Computed values

Compound & Case & Theory & Remark & Result \\
\hline
NiSi(001)/Si(001) interface with Sn substituted for Si & 0.56 x 10^14 cm^-2 & r²SCAN & the contact is strongly strained; an idealized interface; this method failed its lab check & segregation energy (from the interior of Si) -0.68 eV; segregation energy (from the interior of NiSi) -1.17 eV \\
N substituting for Si at the NiSi(010)/Si(001) interface & 1.69 x 10^14 cm^-2 & HSE & another sort of site lies lower; a nearly equal site gives another shift; a lone dopant may differ; an idealized interface; the same calculation in r2SCAN failed its lab check & segregation energy (from the interior of Si) -1.90 eV; segregation energy (from the interior of NiSi) -3.48 eV; partition energy (inside NiSi less inside Si) 1.58 eV; shift of the electron barrier (doped less clean) 0.14 eV \\
B_Ge or B_Si at the Si0.5Ge0.5/Si(001) interface & 0.84 x 10^14 cm^-2 & r²SCAN & the alloy is an ordered stand-in & segregation energy (from the interior of Si) -0.15 eV; segregation energy (from the interior of Si0.5Ge0.5) 0.05 eV \\
SiO2/4H-SiC(0001) interface with N on the C site & 0.58 x 10^14 cm^-2 & r²SCAN & a nearly equal site gives another shift; an idealized interface; this method failed its lab check & segregation energy (from the interior of 4H-SiC) -0.29 eV \\
C→O substitution at the TiC(111)∥4H-SiC(000-1) interface & 0.76 x 10^14 cm^-2 & r²SCAN & an idealized interface; this method failed its lab check on Si and Ge & segregation energy (from the interior of 4H-SiC) -3.77 eV; segregation energy (from the interior of TiC) 1.38 eV; shift of the electron barrier (doped less clean) 0.00 eV \\
oxygen at an interfacial interstitial position in the ZrSi2(010)/Si(001) contact & 1.69 x 10^14 cm^-2 & r²SCAN & the contact is strongly strained; an idealized interface; this method failed its lab check & segregation energy (from the interior of Si) -0.22 eV; segregation energy (from the interior of ZrSi2) -0.93 eV; partition energy (inside ZrSi2 less inside Si) 0.71 eV \\
Br as an interstitial at the interface of Ge on Si0.25Ge0.75(001) & 1.59×10¹⁴ per cm² & r²SCAN & the alloy is an ordered stand-in & segregation energy (from the interior of Si0.25Ge0.75) -0.14 eV \\
Ga substituting for Si at the TiSi(101)/Si(001) interface & 0.84 x 10^14 cm^-2 & r²SCAN & a nearly equal site gives another shift; an idealized interface; this method failed its lab check & segregation energy (from the interior of Si) -0.88 eV; segregation energy (from the interior of TiSi) -0.69 eV; shift of the electron barrier (doped less clean) -0.02 eV \\